magnesium monoxide (MgO), complex of N replacing O and N replacing O, charge +1, spin 1/2, about D2h symmetry, nucleus: Mg with 4 O at 1.95 to 2.20 Å and 2 N at 1.97 Å, 1.97 Å from the atom with the most spin, mean of 2 alike | hybrid DFT (HSE06) (remark: this charge is never the stable one; the isotropic part lacks core polarization) | smallest-magnitude principal value of the ²⁵Mg hyperfine tensor 1.56 MHz | ²⁵Mg A-tensor eigenvalue ranked second by absolute value 2.38 MHz | principal value of A(²⁵Mg) with the greatest magnitude 2.41 MHz